DFT results

Within PBEsol ΔSCF on r²SCAN+rVV10 geometries, a surface Ta atom (bonded to H and 3 N; level with the adsorbate-free surface's top heavy atom; one of 2 alike) beside reacted EtSH (split into C2H5 (on Ta), S (on Ta) and H (on Ta)) on bare θ-TaN(0001), ending in Ta (adsorbed at an areal density of 1.12/nm²) (remark: its lab check passed, but had no case like this; the surface is metastable, as it has a lower form; other products may be lower) is found to have a core-level Ta 4f7/2 binding-energy shift (relative to the substrate's own line) of -0.65 eV.